First-principles data

orthorhombic Ca$_4$V$_3$O$_7$ (space group Immm) by r2SCAN+U => volume 12.6 Å^3/atom
tetragonal Cu$_3$Mn$_3$O$_8$ (space group P4$_3$2$_1$2) by r2SCAN+rVV10 => volume 9.9 Å^3/atom